DFT results

formula  case  theory  remark  stable defect charge at EF − EV = 0, with EV that of a-InGaZn4O7 [e]  stable charge state at the CBM of amorphous InGaZn4O7 [e]
Sn-on-Zn substitutional defect near the amorphous Al2O3/amorphous InGaZn4O7 heterointerface  z = 0.3 Å into a-Al2O3 (z = 0 at interface 2), bonding neighbors: 3 O  HSE06  one site in one model; shallow levels aren't counted  2  0.00
Sc on Hf's site near the interface of amorphous HfO2 on amorphous InGaZn4O7  0.7 Å into the amorphous HfO2 from interface 1, at a site bonded to 5 O  HSE06  one site in one model; shallow levels aren't counted  1  -1